We ran DFT (r2SCAN) on a Ga atom (with a share of the trapped electrons; neighbours O at 1.90, 1.92 and 1.94 Å; nearest metal Zn at 2.35 Å; 1.39 Å from the defect) at an O vacancy with one H 4.1 Å away (charge -1; as H on metal; the missing O was bonded to 2 Ga and 1 Zn; the metals nearest to the vacant site are Zn at 1.3 Å, Ga at 1.4 Å, Ga at 2.5 Å, Ga at 3.3 Å and Ga at 3.7 Å) in amorphous GaZnO_x (Ga/Zn = 2/1) (remark: a learned potential made the glass; metals trap two of the electrons; includes a lasting rearrangement of the glass) and found that its number of s electrons gained within the atom's sphere on introducing the defect is 0.14. When an In atom (with a share of the trapped electrons; neighbours O at 2.12, 2.15 and 2.26 Å; nearest metal Zn at 2.80 Å; 1.91 Å from the defect) at an O vacancy (charge 0; the missing O was bonded to 2 In and 2 Zn; nearest metals Zn at 1.8 Å, In at 1.9 Å, Zn at 2.1 Å, In at 2.4 Å and Ga at 3.4 Å) in amorphous In-Ga-Zn oxide (In:Ga:Zn = 4:2:3) is calculated with DFT (r2SCAN) (remark: a learned potential made the glass), the number of s electrons gained within the atom's sphere on introducing the defect is 0.11. When a Ga atom (with a share of the trapped electrons; neighbours O at 1.84, 1.92 and 1.98 Å; nearest metal In at 2.86 Å; 1.84 Å from the defect) at an O vacancy holding one H (charge -1; as H on metal; the missing O was bonded to 2 In, 1 Ga and 1 Zn; nearest metals Ga at 1.8 Å, In at 2.1 Å, In at 2.2 Å, Zn at 2.2 Å and In at 3.5 Å) in amorphous In-Ga-Zn oxide (In:Ga:Zn = 5:1:3) is calculated with DFT (r2SCAN) (remark: a learned potential made the glass; it may ionize in a larger cell; metals trap two of the electrons, and in HSE06 such forms are almost never as stable as charge +1), the number of s electrons gained within the atom's sphere on introducing the defect is 0.09.